Computed values

Compound & Symmetry & Theory & Total magnetic moment per atom [μ_B/atom] \\
\hline
CaMnFeO$_{4}$ & Pnma, no. 62 & r²SCAN+U & 0.14 \\
Rb2CrSe3 & C2/m & r²SCAN+rVV10 & 0.00 \\